formula, symmetry, system, method, specific surface energy [J/m²]
rhombohedral ordered Mg0.5Cd0.5Br2, "R-3m, No. 166", (0001)-oriented surface, DFT-r2SCAN, 0.0
monoclinic Ta11OsSi24 (tantalum osmium silicide), "C2, No. 5", (20-1)-oriented surface, DFT-r2SCAN, 2.1
NiWO4, P2/c, (010) surface, r²SCAN+U+rVV10, 1.0
hexagonal Mn3Ru2Si3 (manganese ruthenium silicide), "P6_3/mcm, No. 193", (10-11)-oriented surface, DFT-r2SCAN, 1.5
LiCu7In8Te16, I-4, (100) surface, DFT-r2SCAN, 0.3
monoclinic CdSnSbP, "Cc, No. 9", (010)-oriented surface, r²SCAN+rVV10, 0.7
Ni7SnO16, P-3m1, "(0001) surface, no spin", r²SCAN+U+rVV10, 0.2
rhombohedral La3Pd4 intermetallic, "R-3, No. 148", (01-12)-oriented surface, r²SCAN+rVV10, 1.2
tetragonal LiAlTiO4 (lithium aluminum titanium oxide), "P4_322, No. 95", (001)-oriented surface, DFT-r2SCAN, 1.2
NdPtAl3, I4mm, (112) surface, DFT-r2SCAN, 1.4
monoclinic Ga3AsTeSe2, "Cm, No. 8", (310)-oriented surface, r²SCAN+rVV10, 0.6
Ca3MoO6, R-3, (12-32) surface, DFT-r2SCAN, 1.0